Calculated properties

formula; system; theory; remark; relative free energy of the product complex (PC) at 25 °C, with the sum of the isolated reactants set to zero [kJ mol⁻¹]
HF₂⁻ attack on a Ti(OH)₃-OTi(OH)₃ cluster representing TiO₂ with Ti–O bond rupture in aqueous medium; 4 further explicit waters, etchant at 1 mol/L, a path on which the metal first binds the new group; LC-ωPBE-D3(BJ)/SMD//B3LYP-D4; "this method missed its lab check; includes the metal's uptake of water; the metal may hold too few waters; forms with a further bridge, which can be much lower, were left out"; -25.2